clean RuAl(110), surface Ru atom (bonded to 6 Al and 4 Ru, and to C and O of the adsorbate; level with the adsorbate-free surface's top heavy atom) beside intact adsorbed hexafluoroacetylacetone (enol), 1.00 nm⁻² coverage by r2SCAN ΔSCF on r2SCAN+rVV10 geometries (remark: its lab check passed, but had no case like this; its calibration, in a metal, may not carry over) → Ru 3d5/2 core-level binding energy relative to E_F (calibrated against one experimental peak) 279.05 eV
C in place of one Ni atom 1.7 Å below the ferromagnetic Ni(100) surface, C relaxes off the site by BEEF-vdW on rescaled rev-vdW-DF2 geometries (remark: the same calculation in rev-vdW-DF2 missed its lab check on pure metals) → formation energy of substitutional C from gaseous CH4, yielding 2 H2(g) and ferromagnetic bulk Ni 2.10 eV, segregation energy relative to the equivalent site 5.2 Å below the surface (negative if this site is favored) -1.11 eV
Ga2O3 in the amorphous phase, O atom (bonded to 4 Ga; 2.96 Å from the defect) at an O vacancy holding one H (charge -1; as H on metal; the missing O was bonded to 3 Ga; nearest metals Ga at 1.7 Å, Ga at 1.9 Å, Ga at 2.2 Å, Ga at 2.7 Å and Ga at 3.2 Å) by r2SCAN meta-GGA (remark: not checked against measurements; a learned potential made the glass; metals trap two of the electrons, and in HSE06 such forms are almost never as stable as charge +1; without the cell's charged background, about 0.2 eV higher per unit of positive charge; with the core hole its sign may differ) → initial-state ΔBE(O 1s) vs. the O mean in the defect-free film 0.22 eV, initial-state contribution to the O 1s binding energy shift, referenced to the same atom with no defect present -0.07 eV
AlN(10-10), with one NH2 on each top Al and one H on each top N, after adsorbing 8.6 HCl per nm², removal of one surface atom as NH3(g), lateral cell area of 0.93 nm² by HSE06//r2SCAN+rVV10 (remark: not checked against measurements; an upper bound) → lowest removal energy found among the sites, with any ligands supplied by the surface 0.55 eV
a-Si3N4 with 4.3 NH2/nm² and 4.3 NH/nm², reaction [C4H7O2]* + MoO2Cl2 → Cl* + [C4H7O2]MoO2Cl at a full inhibitor layer of butanoic acid (bound by nPrCOOH + NH2* → C4H7O2* + NH3; 4.3 per nm²), less one molecule per cell,, lateral cell area: 1.16 nm² by ωB97M-V//r2SCAN+rVV10 (remark: not checked against measurements; an unconfirmed saddle; its edge-sharing tetrahedra may be unusually reactive; one patch of a glass that a learned potential made; the slab has a lower form) → transition-state energy relative to the separated reactants 0.79 eV, transition-state energy relative to the adsorbed state 1.67 eV
gaseous Mo(CO)4(NMe3), name: tetracarbonyl(trimethylamine)molybdenum by r2SCAN-D4//ωB97X-D3(BJ) (remark: not checked against measurements) → vertical ionization potential 7.56 eV, adiabatic ionization potential with rearrangement of the cation 7.32 eV, EA_vert 0.91 eV, EA_ad 1.28 eV, anion vertical detachment energy 1.51 eV
the reaction H2O* + I* → HI* + OH* on Si-terminated NbSi2(10-12) by rev-vdW-DF2 (remark: not checked against measurements) → surface reaction energy ΔE, each adsorbate in its own cell 0.53 eV
gas-phase reaction AlBr2Cl → AlBrCl + Br by a collision-limit estimate on PBE0-D3(BJ) with Lindemann falloff (remark: not checked against measurements) → log k upper limit (base 10, k in s⁻¹) at 300 °C and 100 Pa N2 -22.6
SiClF(ads) → SiF(ads) + Cl(ads) on Si-terminated IrSi(011) (axes b < a < c) by rev-vdW-DF2 (remark: not checked against measurements) → surface reaction energy ΔE, each adsorbate in its own cell 0.04 eV
gas-phase dissociative electron attachment e⁻ + MeSO3H → CH3SO2 + OH⁻, parent molecule: methanesulfonic acid by PBE0-D3(BJ)//ωB97X-D3(BJ) (remark: not checked against measurements) → thermodynamic threshold energy at 0 K 2.05 eV
Al adatom on Al/Lu-terminated C15 Al2Lu(110), non-reconstructed surface, lowest-γ termination by DFT (PBEsol) (remark: not checked against measurements; this ideal face wouldn't be stable in equilibrium) → effective formation energy (stoichiometric bulk reference, 300 °C) -0.01 eV
tetragonal (P42/nmc) Hf0.5Zr0.5O2 with La on 12.5% of the cation sites and Nb on 12.5% of the cation sites, stress-free, one quasi-random Hf12Zr12La4Nb4O64 cell by HSE06 hybrid DFT (remark: the same calculation in r2SCAN+rVV10 missed its lab check; the tetragonal cell is distorted, and is tetragonal only on average) → tr(ε^S)/3 (static, relative) 33.7, smallest principal component of the clamped static dielectric tensor 20.6, intermediate principal static dielectric constant at constant strain 34.7, ε_max^S (static, largest principal value) 45.7
cubic niobium (space group No. 229), substitutional Ge impurity by r2SCAN meta-GGA → defect relaxation volume (216-site supercell) -3.9 Å^3, separation between the defect atom and its nearest Nb neighbour 2.86 angstrom, Q_Bader(Ge), defect atom -1.14 e
second TS of H2SO4-promoted hydrolytic Si–O bond scission in aqueous Si(OH)2F-OSi(OH)3 (a molecular model of SiO2), 3 further explicit waters, etchant at 1 mol/L, its parts already together, associative path; at this point: H transfer by ωB97M-V/SMD//B3LYP-D4 → Wiberg bond index of the Si–O bond to the leaving group 0.56, intrinsic atomic orbital (IAO) charge on the Si center 1.94 e, IAO partial charge of the leaving oxygen atom -1.05 e
monoclinic YAl3N4 (space group No. 8), F at an interstitial site, ordered alloy by DD-RSH-CAM → minimum F–Al interatomic distance in charge state -1 1.94 angstrom
InGaZnO4 in the amorphous phase, O atom (bonded to 1 In, 1 Ga and 2 Zn at 1.82 to 2.20 Å), defect-free, melt-quenched sample 7 by LAK on r2SCAN geometries (remark: such values missed their lab check; a learned potential made the glass) → nuclear quadrupole coupling constant C_Q of ¹⁷O 3.02 MHz
alpha-alumina, C at an interstitial site, charge +1, spin 1/2, about C1 symmetry, nucleus: O with 4 Al at 1.86 to 1.91 Å, 2.36 Å from the atom with the most spin by HSE06 hybrid DFT (remark: this charge is never the stable one; the sign means little, as η is near 1) → ¹⁷O quadrupole coupling constant 2.93 MHz, asymmetry parameter η 0.97
H interstitial in amorphous In-Ga-Zn-O (In:Ga:Zn = 2:1:3), number of atoms: 162, sample index: 5 by r2SCAN + transition-state theory (remark: a learned potential made the glass; the activation energy is too high, to judge by measurements) → defect diffusivity at 100 °C in charge state +1, as log10(D in cm²/s) -20.9, defect diffusivity at 200 °C in charge state +1, as log10(D in cm²/s) -16.8, defect diffusivity at 300 °C in charge state +1, as log10(D in cm²/s) -14.1, defect diffusivity at 400 °C in charge state +1, as log10(D in cm²/s) -12.2
gas-phase dissociation In(iPr)3⁻ → In(iPr)2⁻ + iPr by ωB97M-V//ωB97X-D3(BJ) (remark: not checked against measurements) → energy of dissociation at 0 K 1.38 eV
the reaction MoOI2* → MoOI* + I* on Mo(321) by RPBE//rev-vdW-DF2 (remark: a bond is so stretched that an adsorbate may be little more than its pieces) → activation barrier relative to the adsorbed reactant 0.01 eV
In-Ga-O in the amorphous phase (In:Ga at. ratio 1:1), In atom (with a share of the trapped electrons; neighbours O at 2.15 and 2.26 Å; nearest metal Ga at 2.87 Å; 3.63 Å from the defect) at an O vacancy holding one H (charge -1; as H on metal; the missing O was bonded to 3 In; nearest metals In at 1.6 Å, In at 2.1 Å, Ga at 3.1 Å, In at 3.5 Å and In at 3.6 Å) by LAK on r2SCAN geometries (remark: such values missed their lab check, which had only other elements; a learned potential made the glass; it may ionize in a larger cell; metals trap two of the electrons, and in HSE06 such forms are almost never as stable as charge +1) → C_Q(¹¹⁵In) -392 MHz, electric field gradient asymmetry parameter 0.65
non-crystalline In–Ga–Zn oxide with [In]:[Ga]:[Zn] = 4:1:1, O vacancy (charge +1; the missing O was bonded to 3 In and 1 Zn; nearest metals In at 2.2 Å, In at 2.3 Å, Zn at 2.6 Å, In at 2.6 Å and Ga at 3.3 Å) by LAK on r2SCAN geometries (remark: not checked against measurements; a learned potential made the glass; it may ionize in a larger cell; this form is never the stable one in HSE06) → In, Ga and H hyperfine-induced ESR width (SD of the full spectrum about its centre) 234.2 mT, rms EPR linewidth ΔB_rms (whole pattern, In, Ga and H hyperfine structure, top-contributing nucleus left out) 74.9 mT, participation ratio P of the spin distribution (~170-atom cell, whole cell = 1) 0.091
ZnO(0001) (wurtzite, hydroxylated, 5.6 bridging OH/nm²), O atom (in C2H5O3Zn; bonded to C and O) of the adsorbed product of the step O-ZnEt* + O3 → O-Zn(OOOEt)* (earlier: ZnEt2 binds at O-H and loses Et as C2H6), 0.92 nm⁻² coverage by r2SCAN ΔSCF on r2SCAN+rVV10 geometries (remark: not checked against measurements; the slab has an unscreened polarization field; the product may have lower forms) → O 1s initial-state shift vs O bound to O in gaseous O3 -3.11 eV
gas-phase dissociation Ir(Me-amd)(CO)2⁻ → Ir(CO)2 + Me-amd⁻, Me-amd: N,N'-dimethylacetamidinato by ωB97M-V//ωB97X-D3(BJ) (remark: not checked against measurements) → energy of dissociation at 0 K 2.54 eV
gas-phase dissociative electron attachment e⁻ + SiMe3(nPr) → SiMe3⁻ + nPr by r2SCAN-D4//ωB97X-D3(BJ) (remark: not checked against measurements) → thermodynamic threshold energy at 0 K 2.76 eV
non-crystalline In–Ga–Zn oxide with [In]:[Ga]:[Zn] = 3:1:1, O atom (bonded to 4 In at 2.14 to 2.30 Å), defect-free, melt-quenched sample 2 by r2SCAN with semicore states (remark: such values missed their lab check; a learned potential made the glass) → nuclear quadrupole coupling constant C_Q of ¹⁷O -1.43 MHz
bare Cu(111), reaction HfI4 → HfI3* + I* at a full inhibitor layer of butanethiol (bound by BuSH → C4H9S* + ½ H2; 6.1 per nm²), 1.48 nm² cell by optB88-vdW//r2SCAN+rVV10 (remark: not checked against measurements; a higher saddle may lie on the way; an inhibitor lifts off the surface, over an unknown barrier; an unconfirmed saddle; includes a rearrangement of the surface; the inhibitors move aside, over an unknown barrier) → transition-state energy relative to the separated reactants 1.38 eV, transition-state energy relative to the adsorbed state 1.96 eV, change in transition-state energy on inhibition, inhibited minus uninhibited, most favourable site on each surface 3.34 eV
sublimation 1/2 Zn2(C6H12NS2)4(s) → ZnC12H24N2S4(g) (C6H12NS2 has SMILES CCN(C(=S)[S-])C(C)C), crystalline molecular solid, P21/c symmetry, primitive-cell Z = 2 by rev-vdW-DF2 (remark: this method missed its lab check on differences between like compounds; this functional's sublimation energies depend on the pseudopotentials) → magnitude of the static lattice energy (vibrations neglected) 164.1 kJ mol⁻¹, molar sublimation enthalpy Δ_subH_m(298 K) 161.5 kJ mol⁻¹
rutile TiO2 with 2 Al for Ti and 1 O vacancy in 16 formula units, lowest arrangement found, (110) film strained 50% of the way to the lattice of RuO2, space group Cm, the ideal rutile cell's axes a ≤ b by DFT (PBEsol) (remark: not checked against measurements; the rutile cell can't hold a distortion that may lower it; for one orientation of the dopants) → cell length a 4.532 angstrom, unit-cell edge length b 4.532 angstrom, c-axis lattice constant 3.013 angstrom, V/Z 30.94 Å^3, max. cell-angle deviation from 90° 1.3 °
gaseous Co2(CO)8, name: dicobalt octacarbonyl by ωB97M-V//ωB97X-D3(BJ) → Co 3d character of the orbital vacated on vertical ionization 70 %, C 2p character of the orbital vacated on vertical ionization 13 %, O 2p character of the orbital vacated on vertical ionization 9 %, C 2s character of the orbital vacated on vertical ionization 5 %, hole-orbital RMS radius (vertical ionisation) 1.4 angstrom
Rh(110)/wz-AlN(0001)/Rh(110) heterostructure under short-circuit conditions, film thickness 8 cation planes, face-centered cubic rhodium strained in-plane to match the film, atomically sharp interfaces, single-domain state by LDA on r2SCAN+rVV10 geometries (remark: the same calculation in r2SCAN+rVV10 missed its lab check; includes any change in the interface's bonding) → ΔΦ_B for electrons (P away from electrode − P toward electrode) 0.95 eV
TaCl5 adsorbate on a clean NiSi(010) substrate, space group Pnma (No. 62, standard setting), b shortest, coverage 0.89 per nm², reacted: split into TaCl3 (on Ni and Si) and 2 × Cl (on Si), 2 Ta-Cl bonds opened by vdW-DF2 (remark: not checked against measurements; the thin slab distorts; the surface is metastable, as it has a lower form; other products may be lower) → reaction energy for chemisorption from the gas, with reaction at the surface (negative = exothermic) -1.48 eV